{"compound": "reaction Ir(cod)(Cp)* + O* → Ir(cod)* + cyclo[CH(O)CHCHCHCH]* on Ir(111)", "system": "cod: 1,5-cyclooctadiene", "method": "harmonic transition-state theory on optB88-vdW//rev-vdW-DF2", "remark": "the same calculation in rev-vdW-DF2 missed its lab check on barriers; the path may rise further; only an estimate, as no saddle converged", "log10 of the forward rate constant in s⁻¹ (200 °C, per site at unit coverages)": -0.4, "log10 of the forward rate constant in s⁻¹ (300 °C, per site at unit coverages)": 2.0, "log10 of the forward rate constant in s⁻¹ (400 °C, per site at unit coverages)": 3.7, "log10 of the backward rate constant in s⁻¹ (300 °C, per site at unit coverages)": -17.6}
{"compound": "reaction Mo((CH3)3CN)2(N(CH3)2)2* → Mo((CH3)3CN)2(N(CH3)2)* + N(CH3)2* on Mo(110) precovered with 4.6 NH per nm²", "system": "surface cell area 1.75 nm²", "method": "harmonic transition-state theory on rev-vdW-DF2", "remark": "this method missed its lab check on clean surfaces' barriers; may be too fast, as any rise to the separated fragments isn't counted", "log10 of the forward rate constant in s⁻¹ (200 °C)": 8.8, "log10 of the forward rate constant in s⁻¹ (300 °C)": 9.6, "log10 of the forward rate constant in s⁻¹ (400 °C)": 10.1, "log10 of the reaction probability per collision from the gas (300 °C, if the layer doesn't block it)": 0.0}
{"compound": "reaction Mo(N(CH3)2)2(NH3)* → Mo(N(CH3)2)2(NH2)* + H* on Mo/N-terminated β-Mo2N(001)", "method": "harmonic transition-state theory on RPBE//rev-vdW-DF2", "remark": "the barrier may be too low, as DFT didn't follow the whole path", "log10 of the forward rate constant in s⁻¹ (200 °C)": 4.7, "log10 of the forward rate constant in s⁻¹ (300 °C)": 6.1, "log10 of the forward rate constant in s⁻¹ (400 °C)": 7.0, "log10 of the backward rate constant in s⁻¹ (300 °C, per site at unit coverages)": -0.1}
{"compound": "decomposition of surface-bound CH3C(CH2)CH3 to surface-bound CH3C(CH2)CH2 and hydrogen adatom on Cu(111)", "method": "harmonic transition-state theory on optB88-vdW//rev-vdW-DF2", "remark": "the same calculation in rev-vdW-DF2 missed its lab check on barriers", "log10 of the forward rate constant in s⁻¹ (200 °C)": 1.6, "log10 of the forward rate constant in s⁻¹ (300 °C)": 3.5, "log10 of the forward rate constant in s⁻¹ (400 °C)": 4.8, "log10 of the backward rate constant in s⁻¹ (300 °C, per site at unit coverages)": 8.1, "log10 of the reaction probability per collision from the gas (300 °C)": -7.5}
{"compound": "the reaction TiI4* + SiCl3* → TiI3* + SiCl3I* on Si-terminated TiSi(210) (axes b < c < a)", "method": "harmonic transition-state theory on rev-vdW-DF2", "remark": "this method missed its lab check on barriers; close to its periodic image, so may depend on the cell's size; a lower path, on which other bonds change too, may exist; a much lower path may exist", "log10 of the forward rate constant in s⁻¹ (200 °C, per site at unit coverages)": -13.6, "log10 of the forward rate constant in s⁻¹ (300 °C, per site at unit coverages)": -9.0, "log10 of the forward rate constant in s⁻¹ (400 °C, per site at unit coverages)": -5.7, "log10 of the backward rate constant in s⁻¹ (300 °C, per site at unit coverages)": 4.7}
{"compound": "step Al(acac)(CH3)2_ads → Al(CH3)2_ads + acac_ads on the Al/Sc-terminated Al3Sc(111) slab", "system": "acac: acetylacetonate", "method": "harmonic transition-state theory on optB88-vdW//rev-vdW-DF2", "remark": "the same calculation in rev-vdW-DF2 missed its lab check on barriers; an earlier saddle may be higher", "log10 of the forward rate constant in s⁻¹ (200 °C)": 9.0, "log10 of the forward rate constant in s⁻¹ (300 °C)": 9.7, "log10 of the forward rate constant in s⁻¹ (400 °C)": 10.2, "log10 of the backward rate constant in s⁻¹ (300 °C, per site at unit coverages)": 9.3, "log10 of the reaction probability per collision from the gas (300 °C)": 0.0}
{"compound": "surface dissociation step H2(ad) → 2 H(ad) on ruthenium(0001) with a pre-existing oxygen coverage of 7.9 atoms per nm²", "system": "surface cell area 1.02 nm²", "method": "harmonic transition-state theory on optB88-vdW//rev-vdW-DF2", "remark": "the same calculation in rev-vdW-DF2 missed its lab check on clean surfaces' barriers", "log10 of the forward rate constant in s⁻¹ (200 °C)": 11.4, "log10 of the forward rate constant in s⁻¹ (300 °C)": 11.6, "log10 of the forward rate constant in s⁻¹ (400 °C)": 11.8, "log10 of the backward rate constant in s⁻¹ (300 °C, per site at unit coverages)": 11.6, "log10 of the reaction probability per collision from the gas (300 °C, if the layer doesn't block it)": -1.2}
{"compound": "Al(CH3)3Cl* → Al(CH3)3* + Cl* on the Al-terminated Al3Ta(110) surface", "method": "harmonic transition-state theory on rev-vdW-DF2", "remark": "this method missed its lab check on barriers; only an estimate, as no saddle converged", "log10 of the forward rate constant in s⁻¹ (200 °C)": 9.7, "log10 of the forward rate constant in s⁻¹ (300 °C)": 10.4, "log10 of the forward rate constant in s⁻¹ (400 °C)": 10.8, "log10 of the backward rate constant in s⁻¹ (300 °C, per site at unit coverages)": 8.3}
{"compound": "reaction Ti(N(CH3)2)Cl2* → Ti(N(CH3)2)Cl* + Cl* on Al-terminated Al3Ti(110)", "method": "harmonic transition-state theory on optB88-vdW//rev-vdW-DF2", "remark": "the same calculation in rev-vdW-DF2 missed its lab check on barriers", "log10 of the forward rate constant in s⁻¹ (200 °C)": 7.7, "log10 of the forward rate constant in s⁻¹ (300 °C)": 8.6, "log10 of the forward rate constant in s⁻¹ (400 °C)": 9.1}
{"compound": "surface reaction Al(N(CH3)2)Cl2(ads) → AlCl2(ads) + N(CH3)2(ads) on IrAl(110), Al/Ir-terminated", "method": "harmonic transition-state theory on RPBE//rev-vdW-DF2", "log10 of the forward rate constant in s⁻¹ (200 °C)": 2.4, "log10 of the forward rate constant in s⁻¹ (300 °C)": 4.3, "log10 of the forward rate constant in s⁻¹ (400 °C)": 5.5, "log10 of the backward rate constant in s⁻¹ (300 °C, per site at unit coverages)": 6.7, "log10 of the reaction probability per collision from the gas (300 °C)": -4.3}
{"compound": "decomposition of surface-bound C2H5 to surface-bound CH3CH and hydrogen adatom on Co(0001)", "method": "harmonic transition-state theory on optB88-vdW//rev-vdW-DF2", "remark": "the same calculation in rev-vdW-DF2 missed its lab check on barriers", "log10 of the forward rate constant in s⁻¹ (200 °C)": 9.5, "log10 of the forward rate constant in s⁻¹ (300 °C)": 10.1, "log10 of the forward rate constant in s⁻¹ (400 °C)": 10.6, "log10 of the backward rate constant in s⁻¹ (300 °C, per site at unit coverages)": 7.7}
{"compound": "SiCl2I(ads) → SiCl2(ads) + I(ads) on C54-TiSi2(131) (Si/Ti termination, a < b < c)", "method": "harmonic transition-state theory on r²SCAN+rVV10//rev-vdW-DF2", "remark": "the same calculation in rev-vdW-DF2 missed its lab check on barriers", "log10 of the forward rate constant in s⁻¹ (200 °C)": 6.4, "log10 of the forward rate constant in s⁻¹ (300 °C)": 7.5, "log10 of the forward rate constant in s⁻¹ (400 °C)": 8.2, "log10 of the backward rate constant in s⁻¹ (300 °C, per site at unit coverages)": -2.5}
{"compound": "CH(ads) → C(ads) + H(ads) on HfN(100) with Hf/N termination", "method": "harmonic transition-state theory on optB88-vdW//rev-vdW-DF2", "remark": "the same calculation in rev-vdW-DF2 missed its lab check on barriers; the program warned about an electronic state", "log10 of the forward rate constant in s⁻¹ (200 °C)": 2.3, "log10 of the forward rate constant in s⁻¹ (300 °C)": 4.3, "log10 of the forward rate constant in s⁻¹ (400 °C)": 5.7, "log10 of the backward rate constant in s⁻¹ (300 °C, per site at unit coverages)": 3.4}
{"compound": "elementary step SiClCH3* + * → SiCH3* + Cl* on tetragonal MoSi2(112) with Si termination", "method": "harmonic transition-state theory on optB88-vdW//rev-vdW-DF2", "remark": "the same calculation in rev-vdW-DF2 missed its lab check on barriers", "log10 of the forward rate constant in s⁻¹ (200 °C)": 9.0, "log10 of the forward rate constant in s⁻¹ (300 °C)": 9.6, "log10 of the forward rate constant in s⁻¹ (400 °C)": 10.0}
{"compound": "reaction of adsorbed SiI with adsorbed H to form adsorbed HI and adsorbed Si on Ni-terminated δ-Ni2Si(100) (unit cell with b < a < c)", "method": "harmonic transition-state theory on rev-vdW-DF2", "remark": "this method missed its lab check on barriers; a bond is so stretched that an adsorbate may be little more than its pieces; a lower path, on which other bonds change too, may exist", "log10 of the forward rate constant in s⁻¹ (200 °C, per site at unit coverages)": -0.5, "log10 of the forward rate constant in s⁻¹ (300 °C, per site at unit coverages)": 1.8, "log10 of the forward rate constant in s⁻¹ (400 °C, per site at unit coverages)": 3.4}
{"compound": "reaction Ru(chd)(CO)* → Ru(CO)* + chd* on Al-terminated RuAl(100)", "system": "chd: 1,3-cyclohexadiene", "method": "harmonic transition-state theory on r²SCAN+rVV10//rev-vdW-DF2", "remark": "the same calculation in rev-vdW-DF2 missed its lab check on barriers; only an estimate, as no saddle converged", "log10 of the forward rate constant in s⁻¹ (200 °C)": -8.8, "log10 of the forward rate constant in s⁻¹ (300 °C)": -4.8, "log10 of the forward rate constant in s⁻¹ (400 °C)": -1.9, "log10 of the backward rate constant in s⁻¹ (300 °C, per site at unit coverages)": 4.5}
{"compound": "decomposition of surface-bound HCOOH to surface-bound COOH and hydrogen adatom on Rh(211)", "method": "harmonic transition-state theory on r²SCAN+rVV10//rev-vdW-DF2", "remark": "the same calculation in rev-vdW-DF2 missed its lab check on barriers; the slab's lower magnetic state isn't used", "log10 of the forward rate constant in s⁻¹ (200 °C)": 12.3, "log10 of the forward rate constant in s⁻¹ (300 °C)": 12.3, "log10 of the forward rate constant in s⁻¹ (400 °C)": 12.3, "log10 of the backward rate constant in s⁻¹ (300 °C, per site at unit coverages)": 5.9, "log10 of the reaction probability per collision from the gas (300 °C)": 0.0}
{"compound": "reaction Al(CH3)2Cl* + CoCl2* → Al(CH3)2Cl2* + CoCl* on the Al/Co-terminated CoAl(110) surface", "method": "harmonic transition-state theory on RPBE//rev-vdW-DF2", "remark": "close to its periodic image, so may depend on the cell's size; only an estimate, as no saddle converged", "log10 of the forward rate constant in s⁻¹ (200 °C, per site at unit coverages)": 10.2, "log10 of the forward rate constant in s⁻¹ (300 °C, per site at unit coverages)": 10.5, "log10 of the forward rate constant in s⁻¹ (400 °C, per site at unit coverages)": 10.8}
{"compound": "reaction Ta(NH)* → TaN* + H* on N-terminated ε-TaN(10-11)", "method": "harmonic transition-state theory on RPBE//rev-vdW-DF2", "log10 of the forward rate constant in s⁻¹ (200 °C)": 4.3, "log10 of the forward rate constant in s⁻¹ (300 °C)": 5.8, "log10 of the forward rate constant in s⁻¹ (400 °C)": 6.8, "log10 of the backward rate constant in s⁻¹ (300 °C, per site at unit coverages)": -1.5}
{"compound": "CH3NCNCH2(a) → CH3NCN(a) + CH2(a) at the Si-terminated CoSi2(111) surface", "method": "harmonic transition-state theory on rev-vdW-DF2", "remark": "this method missed its lab check on barriers", "log10 of the forward rate constant in s⁻¹ (200 °C)": 3.3, "log10 of the forward rate constant in s⁻¹ (300 °C)": 5.1, "log10 of the forward rate constant in s⁻¹ (400 °C)": 6.3, "log10 of the backward rate constant in s⁻¹ (300 °C, per site at unit coverages)": 2.8}
{"compound": "Si2H6* → SiH3SiH2* + H* on the Si-terminated TaSi2(10-12) surface", "method": "harmonic transition-state theory on RPBE//rev-vdW-DF2", "remark": "an adsorbate has partly split; it probably has a faster way to split; the saddle is mainly another motion than the bond's breaking; further bonds break past the saddle", "log10 of the forward rate constant in s⁻¹ (200 °C)": 12.4, "log10 of the forward rate constant in s⁻¹ (300 °C)": 12.6, "log10 of the forward rate constant in s⁻¹ (400 °C)": 12.8}
{"compound": "CpTiCl3* + Al(CH3)2Cl* → CpTiCl2* + Al(CH3)2Cl2* on the Al-terminated γ-TiAl(110) surface", "method": "harmonic transition-state theory on RPBE//rev-vdW-DF2", "remark": "may include the slab's own magnetism; the program warned about an electronic state; a lower minimum lies just before the saddle; only an estimate, as no saddle converged; further bonds break past the saddle", "log10 of the forward rate constant in s⁻¹ (200 °C, per site at unit coverages)": 1.7, "log10 of the forward rate constant in s⁻¹ (300 °C, per site at unit coverages)": 3.3, "log10 of the forward rate constant in s⁻¹ (400 °C, per site at unit coverages)": 4.5}
{"compound": "conversion of CH* + O* to OH* + C* on the W(110) slab", "method": "harmonic transition-state theory on r²SCAN+rVV10//rev-vdW-DF2", "remark": "the same calculation in rev-vdW-DF2 missed its lab check on barriers", "log10 of the forward rate constant in s⁻¹ (200 °C, per site at unit coverages)": -11.3, "log10 of the forward rate constant in s⁻¹ (300 °C, per site at unit coverages)": -7.1, "log10 of the forward rate constant in s⁻¹ (400 °C, per site at unit coverages)": -4.1, "log10 of the backward rate constant in s⁻¹ (300 °C, per site at unit coverages)": 5.7}
{"compound": "AlClI3* → AlI3* + Cl* on Al/Rh-terminated RhAl(110)", "method": "harmonic transition-state theory on optB88-vdW//rev-vdW-DF2", "remark": "the same calculation in rev-vdW-DF2 missed its lab check on barriers; only an estimate, as no saddle converged; further bonds break past the saddle", "log10 of the forward rate constant in s⁻¹ (200 °C)": 6.7, "log10 of the forward rate constant in s⁻¹ (300 °C)": 7.8, "log10 of the forward rate constant in s⁻¹ (400 °C)": 8.6, "log10 of the backward rate constant in s⁻¹ (300 °C, per site at unit coverages)": 4.6}
{"compound": "reaction Zr(N(CH3)2)2(Cp)* → Zr(N(CH3)2)(Cp)* + N(CH3)2* on Si-terminated ZrSi2(021) (axes c < a < b)", "method": "harmonic transition-state theory on r²SCAN+rVV10//rev-vdW-DF2", "remark": "the same calculation in rev-vdW-DF2 missed its lab check on barriers; the barrier may be far too high, as the path may not begin at the reactant's lowest pose", "log10 of the forward rate constant in s⁻¹ (200 °C)": 10.7, "log10 of the forward rate constant in s⁻¹ (300 °C)": 11.2, "log10 of the forward rate constant in s⁻¹ (400 °C)": 11.5, "log10 of the backward rate constant in s⁻¹ (300 °C, per site at unit coverages)": 2.6}
{"compound": "reaction C6H6* → cyclo[CCHCHCHCHCH]* + H* on N/Ti-terminated TiN(100)", "method": "harmonic transition-state theory on rev-vdW-DF2", "remark": "this method missed its lab check on barriers", "log10 of the forward rate constant in s⁻¹ (200 °C)": -2.5, "log10 of the forward rate constant in s⁻¹ (300 °C)": 0.1, "log10 of the forward rate constant in s⁻¹ (400 °C)": 1.9, "log10 of the backward rate constant in s⁻¹ (300 °C, per site at unit coverages)": 8.8, "log10 of the reaction probability per collision from the gas (300 °C)": -10.1}
{"compound": "cleavage of cyclo[CH(SiH)CHCHCHCH]* to give C5H5* and SiH* over Si-terminated IrSi(011) (unit cell with b < a < c)", "method": "harmonic transition-state theory on rev-vdW-DF2", "remark": "this method missed its lab check on barriers; the saddle has no imaginary mode on a rigid slab", "log10 of the forward rate constant in s⁻¹ (200 °C)": 8.1, "log10 of the forward rate constant in s⁻¹ (300 °C)": 9.0, "log10 of the forward rate constant in s⁻¹ (400 °C)": 9.6, "log10 of the backward rate constant in s⁻¹ (300 °C, per site at unit coverages)": 11.5}
{"compound": "the reaction CH3C* → CH3* + C* on Si-terminated Mo5Si3(110)", "method": "harmonic transition-state theory on optB88-vdW//rev-vdW-DF2", "remark": "the same calculation in rev-vdW-DF2 missed its lab check on barriers", "log10 of the forward rate constant in s⁻¹ (200 °C)": -11.0, "log10 of the forward rate constant in s⁻¹ (300 °C)": -6.8, "log10 of the forward rate constant in s⁻¹ (400 °C)": -3.8, "log10 of the backward rate constant in s⁻¹ (300 °C, per site at unit coverages)": 0.6}
{"compound": "reaction NiO(EtCp)* → Ni(EtCp)* + O* on Ni(111)", "method": "harmonic transition-state theory on RPBE//rev-vdW-DF2", "log10 of the forward rate constant in s⁻¹ (200 °C)": 10.9, "log10 of the forward rate constant in s⁻¹ (300 °C)": 11.3, "log10 of the forward rate constant in s⁻¹ (400 °C)": 11.5, "log10 of the backward rate constant in s⁻¹ (300 °C, per site at unit coverages)": 9.1}
{"compound": "surface reaction AlF* + H* = Al* + HF* on the Al/Ni-terminated (110) facet of NiAl", "method": "harmonic transition-state theory on optB88-vdW//rev-vdW-DF2", "remark": "the same calculation in rev-vdW-DF2 missed its lab check on barriers; no saddle was found on the path", "log10 of the forward rate constant in s⁻¹ (200 °C, per site at unit coverages)": -11.7, "log10 of the forward rate constant in s⁻¹ (300 °C, per site at unit coverages)": -7.0, "log10 of the forward rate constant in s⁻¹ (400 °C, per site at unit coverages)": -3.7}
{"compound": "the reaction RhCl(CO)2* + SiH3* → Rh(CO)2* + SiH3Cl* on Si-terminated MnP-type RhSi(011) (axes b < a < c)", "method": "harmonic transition-state theory on RPBE//rev-vdW-DF2", "remark": "further bonds break past the saddle", "log10 of the forward rate constant in s⁻¹ (200 °C, per site at unit coverages)": 8.0, "log10 of the forward rate constant in s⁻¹ (300 °C, per site at unit coverages)": 8.9, "log10 of the forward rate constant in s⁻¹ (400 °C, per site at unit coverages)": 9.6, "log10 of the backward rate constant in s⁻¹ (300 °C, per site at unit coverages)": 8.8}